First-principles data

wurtzite beryllium oxide was studied in r²SCAN, where its length of lattice vector a equals 2.690 Å, its cell parameter along the c axis equals 4.370 Å, its mass density equals 3.032 g/cm^3, its average nearest-neighbor distance ⟨dNN⟩ equals 1.643 Å, its shortest Be–neighbor distance in the first coordination shell equals 1.643 Å and its first-shell Be bond distance (max.) equals 1.650 Å. Experiment gives it a = 2.69, c = 4.34 Å (bromellite, wurtzite type) and a density of 2.9 g/cm³ (discontinuous fibre).

KNa₂PO₃S (Cm) was studied in r²SCAN, where its total (electronic + ionic) dielectric constant equals 7.

Within r²SCAN, Ba3SrCa2F6 (C2/m) is found to have a volume of 27 A^3/atom.

CaMg₂Te₃ (Immm) was studied in vdW-DF, where its formation enthalpy equals -1.2 eV atom⁻¹.

Within DFT-LDA, NbWB2 (Pmc21) is found to have a formation enthalpy of -0.6 eV atom⁻¹.

Within r²SCAN, Ga₂B₄As₃Sb₃ (P3m1) (remark: without LO-TO splitting) is found to have a highest-frequency Γ mode without LO–TO splitting of 657 cm⁻¹.

ZrTaAs2 (P-6m2) was studied in PET-OMat-S (machine-learned potential), where its Voigt–Reuss–Hill shear modulus equals 57.18 GPa, its Young's modulus E in the Hill approximation equals 150.1 GPa, its elastic modulus C11 equals 173.2 GPa, its elastic modulus C12 equals 96.62 GPa, its elastic modulus C13 equals 119.5 GPa and its elastic modulus C33 equals 192.3 GPa.

Within optB88-vdW, Cu₂In (I4/mmm) is found to have a computed band gap Eg of 0.0 eV.

Within r²SCAN, NbPdGe (P-6m2) (on the lattice of HfPdGe) is found to have a computed band gap Eg of 0.0 eV.

NaAgPtBr₆ (P312) was studied in HSE, where its computed band gap Eg equals 2.0 eV.

Mn₂InGe (I4mm) was studied in GGA-PBEsol, where its volume equals 15 A^3/atom.

HgCd₃O₄ (Pmmm) (+1.5% [010] uniaxial strain) was studied in optB88-vdW, where its volume equals 14 A^3/atom.

In₇P₂As₅ (R3m) was studied in GGA-PBEsol, where its volume equals 27 A^3/atom.

Within MACE-MPA-0 (machine-learned potential), Nb₂CoNi₅ (C222) is found to have a formation enthalpy of -0.2 eV atom⁻¹.

Pb₄Se₂STe (Cm) (+1% [001] uniaxial strain) was studied in r²SCAN, where its volume equals 30 A^3/atom.

FrRbK2OCl2 (I4mm) was studied in r²SCAN, where its mass density equals 3.428 g/cm^3, its average nearest-neighbor distance ⟨dNN⟩ equals 2.863 Å, its length of lattice vector a equals 5.162 Å, its cell parameter along the c axis equals 17.22 Å and its Cl-site bond length averaged over the 9 nearest neighbours equals 3.560 Å.